Calculated properties

- orthorhombic Sr₃Fe₂N₄ (Pnna): HSE06 calculated Eg 2.29 eV
- CaGeO₃ wollastonite (P1̄): HSE06 calculated Eg 5.42 eV
- NaHgCdF6 (Pc): HSE06 calculated Eg 1.85 eV
- rhombohedral Co₃TeO₈ (R3̄m): HSE06 calculated Eg 1.78 eV
- monoclinic Ge₂ON₂ (Cc): HSE06 calculated Eg 4.07 eV
- K2NpF8 (I4/mmm): HSE06 calculated Eg 3.28 eV
- VSbF2 (C2/m): r²SCAN+U+rVV10 calculated Eg 0.00 eV
- tetragonal AgZn₂BO₄ (I4̄2m): HSE06 calculated Eg 2.13 eV
- LaIrPH (P4/nmm): r²SCAN calculated Eg 0.00 eV
- monoclinic CdPdCl₄ (P2₁/c): r²SCAN+rVV10 calculated Eg 1.07 eV
- tetragonal LaNbPO (P4/nmm): r²SCAN calculated Eg 0.00 eV
- orthorhombic SrF₃ (Cmcm): HSE06 calculated Eg 3.34 eV
- monoclinic K₃La₂YS₆ (C2/m): HSE06 calculated Eg 3.42 eV
- RuOI2 (Immm): HSE06 calculated Eg 0.48 eV
- orthorhombic YAgSnSe₃ (Cmcm): r²SCAN calculated Eg 1.13 eV
- trigonal TaW₄Mo (P3̄m1): r²SCAN calculated Eg 0.00 eV
- rhombohedral CsAg₂AlF₆ (R3̄): HSE06 calculated Eg 4.63 eV
- orthorhombic Cs₃HgCl₅ (Pnma): HSE06 calculated Eg 4.25 eV
- monoclinic Fe₂O₂(TeO₃) (P2₁/c): HSE06 calculated Eg 3.41 eV
- monoclinic C₁₀H₁₀Br₂Cl₄N₂O₂U (C2/m): HSE06 calculated Eg 4.28 eV
- orthorhombic CuInHfTe₃ (Cmcm): HSE06 calculated Eg 0.43 eV
- monoclinic PtP₂O₇ (P2₁/c): HSE06 calculated Eg 3.35 eV
- monoclinic K₅NpO₅ (C2): r²SCAN calculated Eg 0.60 eV
- trigonal Ba₃O₂S (P3̄m1): HSE06 calculated Eg 2.97 eV
- orthorhombic Mg₄PdPt₅ (Pmmm): r²SCAN calculated Eg 0.00 eV
- triclinic C₁₀H₁₀Br₄I₂N₂O₂U (P1̄): HSE06 calculated Eg 3.51 eV
- rhombohedral Cs₃(B₁₂H₁₂)Br (R3̄m): HSE06 calculated Eg 6.05 eV
- Al2AmSe4 (Cccm): r²SCAN+rVV10 calculated Eg 1.00 eV
- AgCuHgSiS4 (I-4): HSE06 calculated Eg 1.46 eV
- monoclinic ordered Y₃AsTe₁.₅S₀.₅ (C2/m): HSE06 calculated Eg 0.00 eV
- YAg3Sc2Se6 (C2/m): HSE06 calculated Eg 2.07 eV
- olivine-type CaYGaO₄: GW (G0W0 from r²SCAN) calculated Eg 6.17 eV